DFT results

When a Zn atom (bonded to 4 O; 2.48 Å from the defect) at interstitial H (charge +1; as a hydroxyl; nearest metals Zn at 2.4 Å, Zn at 2.5 Å, In at 2.5 Å, Zn at 2.5 Å and Ga at 2.6 Å) in amorphous InGaZnO_x (In/Ga/Zn molar ratio 5/1/6) is calculated with HSE06 on r²SCAN geometries (remark: such values missed their lab check; a learned potential made the glass), the ⁶⁷Zn quadrupole coupling C_Q (eQV_zz/h) is 25.9 MHz.
When the fcc Ir(001)/Ir(001) interface with 6.8 × 10¹⁴ C atoms/cm² between the two sides (written bottom/top, parallel close-packed rows) is calculated with RPBE (remark: the same calculation in r2SCAN missed its lab check; an idealized interface), the lowest work of separation over all cuts is 3.52 J m⁻².
When a Ga atom (neighbours O at 1.81, 1.81 and 1.86 Å; nearest metal In at 2.83 Å; 3.08 Å from the defect) at an O vacancy holding one H (charge 0; as H on metal; the missing O was bonded to 3 Ga; nearest metals Ga at 1.8 Å, Ga at 2.0 Å, Ga at 2.3 Å, In at 2.9 Å and Zn at 3.1 Å) in amorphous InGaZnO_x (In/Ga/Zn molar ratio 1/4/1) is calculated with HSE06 on r²SCAN geometries (remark: a learned potential made the glass; the structure isn't a minimum in HSE06; this form is never the stable one in HSE06), the s contribution to the local spin moment in the PAW sphere is 0.014 electrons, the α minus β p-electron population in the atom's PAW sphere is 0.041 electrons and the d-projected spin population within the atomic PAW sphere is 0.016 electrons.
We ran ωB97M-V//ωB97X-D3(BJ) on the gas-phase dissociative ionization e⁻ + Ir(MeCp) → Ir⁺ + MeCp + 2 e⁻ (remark: not checked against measurements; includes a large, rough spin-orbit shift; a ground state's spin is unsure) and found that its 0 K thermochemical threshold energy is 11.69 eV.
When a Zn atom (bonded to 5 O; 3.61 Å from the defect) at an O vacancy holding two H (charge 0; as two H on metals; the missing O was bonded to 2 In, 1 Ga and 1 Zn; nearest metals In at 1.6 Å, Ga at 1.8 Å, Zn at 2.7 Å, In at 3.3 Å and Ga at 3.8 Å) in amorphous InGaZnO_x (In/Ga/Zn molar ratio 1/3/2) is calculated with r²SCAN (remark: such values missed their lab check; a learned potential made the glass; the structure isn't a minimum in HSE06; includes a lasting rearrangement of the glass), the ⁶⁷Zn quadrupole coupling C_Q (eQV_zz/h) is 9.9 MHz and the quadrupole asymmetry parameter η is 0.89.
When V_OH defect (one H inside an O vacancy) in a-In-Ga-Zn-O with In:Ga:Zn = 3:1:2 is calculated with HISS (remark: a learned potential made the glass; not checked against measurements; leaves out sites that trap nothing; some of its traps are shallow in r2SCAN, and may ionise in a larger cell), the σ of ε(+1/-1) over sites is 0.34 eV and the std. dev. of ε(+1/-1) across sites, each charge state taken after any hop to lower energy is 0.28 eV.
When the surface reaction NO(ads) → N(ads) + O(ads) on Ru(10-11) is calculated with RPBE//rev-vdW-DF2 (remark: not checked against measurements), the surface reaction energy ΔE, each adsorbate in its own cell is -2.16 eV.
When the etch step (*N)SnF3 + HF(g) → *NH + SnF4(g) (HF breaking the last Sn-N back bond; once the site has reacted with 2 HF; Sn in place of the reacting Si atom; the site also has a dative bond to *NH; the site also has a dative bond to *NH2) on β-Si3N4(0001) surface with 6.0 NH2 groups and 6.0 NH groups per nm² (1.50 nm² surface cell) is calculated with HSE06-D3(BJ)//r²SCAN+rVV10 with a ωB97M-V cluster correction (remark: r2SCAN+rVV10 missed its lab check on barriers), the energy barrier from the adsorbed reactants to the transition state is 1.29 eV, the barrier height relative to the separated reactants is 0.60 eV, the E(TS) − E(adsorbed products) is 1.78 eV and the overall reaction barrier, taken as the greatest climb from any state to a later one on the energy profile including desorption is 2.65 eV.
We ran r²SCAN+rVV10 on S substituting for Si at the coincidence interface of C54 TiSi2(001) with two sheets of graphene (substituting for Si 1.1 Å from the interface plane, one solute atom per 0.59 nm², matched at 1:4 surface cells, rotated by 0.1°, graphene strained by -2.8% and -3.4%, with a the shortest axis and c the longest) (remark: not checked against measurements; an idealized interface, with no sites tried inside the graphene) and found that its solute segregation energy, referenced to a substitutional site in bulk TiSi2 (negative values favour segregation) is -0.68 eV.
When an Y dopant on an Al site in monoclinic Al7BN8 in Cm (atomically ordered alloy, substitution at the 4b Wyckoff site, 4 neighbouring N atoms, average site–N distance 1.90 Å) is calculated with DD-RSH-CAM, the d_min(Y–N), q = +3 is 2.15 Å, the off-centre displacement of the Y atom at charge +3 is 0.37 Å, the d_min(Y–N), q = +2 is 2.14 Å, the off-centre displacement of the Y atom at charge +2 is 0.31 Å, the d_min(Y–N), q = 0 is 2.12 Å and the off-centre displacement of the Y atom at charge 0 is 0.08 Å.
We ran r²SCAN-D4//ωB97X-D3(BJ) on gaseous CoCl2(NCMe)⁺ (quintet, cation of: (acetonitrile)dichlorocobalt) (remark: the triplet is spin-contaminated, so the true gap may differ much) and found that its spin-state splitting E_triplet − E_quintet (no ZPE) is 0.97 eV.
When a Co substitutional in diamond cubic Si (charge -1, spin 1, about Cs symmetry, nucleus: Co with 4 Si at 2.31 to 2.33 Å, part of the defect and with the most spin) is calculated with DD-PBE0 on HSE06 geometries (remark: transition-metal guests' couplings missed their lab check; the orbital term is left out, and may be large), the ⁵⁹Co isotropic hyperfine parameter a is -51.1 MHz and the b(⁵⁹Co) (defined by A∥ = a + 2b) is -27.3 MHz.
When the H2O2 + Ge(OH)3(GeH3) reaction yielding H2O + Ge(OH)3(OGeH3) in water (1 M undissociated species in pure water, implicit solvent only) is calculated with r²SCAN-D4/SMD//B3LYP-D4 (remark: checked against only a few measurements), the Gibbs free energy of reaction at 25 °C is -358.7 kJ/mol.
We ran r²SCAN on Al on Hf's site next to N on O's site in monoclinic HfO2 in P21/c (charge +3, at a 3-fold site of O, C1 symmetry, atom: the defect's Al, with 4 O and 1 N as neighbours) and found that its highest local vibrational mode (LVM) frequency with only this atom allowed to move is 543 1/cm, its Einstein wavenumber along the intermediate principal axis (all other atoms fixed) is 465 1/cm and its Einstein wavenumber along the softest principal axis (all other atoms fixed) is 398 1/cm.
We ran rev-vdW-DF2 on the reaction Co(CH2CHCH2)(CO)3(g) + 1/2 H2(g) → Co(s) + 3/2 C2H4(g) + 3 CO(g) (remark: this method missed its lab check, putting depositions too far uphill) and found that its electronic energy change of the reaction, ΔE is 2.74 eV, its free energy of reaction, ΔGr, at 200 °C and a partial pressure of 1 bar for each gas is 0.46 eV, its free energy of reaction, ΔGr, at 300 °C and a partial pressure of 1 bar for each gas is 0.02 eV and its free energy of reaction, ΔGr, at 400 °C and a partial pressure of 1 bar for each gas is -0.42 eV.
We ran B2GP-PLYP-D3(BJ)//ωB97X-D3(BJ) on the gas-phase dissociative electron attachment e⁻ + SnF4(AsH3) → SnF3(AsH3) + F⁻ (remark: not checked against measurements) and found that its 0 K thermochemical threshold energy is 1.27 eV.